Computed values

(001) SrTiO3/CaTiO3 perovskite SL, 1 and 1 cation planes in turn, stress-free
functional: r2SCAN+rVV10
remark: not checked against measurements
energy measured from the phase-separated perovskites 0.5 SrTiO3 + 0.5 CaTiO3: 70.4 meV per formula unit